SnSrO₂ (space group Pmmn, no. 59) by r2SCAN+rVV10 -> single-particle level of the hole polaron measured from the VBM 0.45 eV, E_ST(h⁺) 0.096 eV
K₃Ge(OH)S₃·H₂O (space group P-1, no. 2) by r2SCAN+rVV10 -> single-particle level of the hole polaron measured from the VBM 1.69 eV, E_ST(h⁺) 0.60 eV
bixbyite In2O3 (space group Ia-3) by r2SCAN -> single-particle level of the hole polaron measured from the VBM 1.11 eV, E_ST(h⁺) 0.34 eV
TaCsB₂O₆ (space group Pmn2₁, no. 31) by r2SCAN -> single-particle level of the hole polaron measured from the VBM 2.60 eV, E_ST(h⁺) 1.057 eV
sodium molybdate (space group Fd-3m, no. 227) by r2SCAN -> single-particle level of the hole polaron measured from the VBM 1.62 eV, E_ST(h⁺) 0.64 eV, O-site self-trapped hole (STH) level above the valence band edge 1.62 eV
α-aluminum oxide (space group R-3c, no. 167) by r2SCAN -> single-particle level of the hole polaron measured from the VBM 2.37 eV, E_ST(h⁺) 0.806 eV
KPb₂C₂O₆F (space group P6₃/mmc, no. 194) by r2SCAN+rVV10 -> single-particle level of the hole polaron measured from the VBM 2.12 eV, E_ST(h⁺) 0.84 eV
CaBiTaO5 (space group Pbca) by r2SCAN -> single-particle level of the hole polaron measured from the VBM 2.01 eV, E_ST(h⁺) 0.615 eV
Li₄NCl (space group R-3m, no. 166) by r2SCAN -> single-particle level of the hole polaron measured from the VBM 0.68 eV, E_ST(h⁺) 0.042 eV
zinc aluminate spinel (space group Fd-3m, no. 227) by r2SCAN -> single-particle level of the hole polaron measured from the VBM 1.00 eV, E_ST(h⁺) 0.23 eV
yttrium oxyorthogermanate (space group C2/c, no. 15) by r2SCAN -> single-particle level of the hole polaron measured from the VBM 2.47 eV, E_ST(h⁺) 0.945 eV
CaSr₂TeO₆ (space group P2₁/c, no. 14) by r2SCAN -> single-particle level of the hole polaron measured from the VBM 2.06 eV, E_ST(h⁺) 0.749 eV